First-principles data

crystal & system & functional & remark & E_vac(P+ face) − E_vac(P− face) [eV] \\
\hline
a free-standing (001) film of 4 cation layers cut from polar orthorhombic (Pca21) ZrO2 & polar axis c, with 1 × (OH⁻ added on the positive face and H⁺ added on the negative face) per 27 Å² cell & PBEsol on r2SCAN+rVV10 geometries & not checked against measurements; sensitive to the arrangement of H & -0.03 \\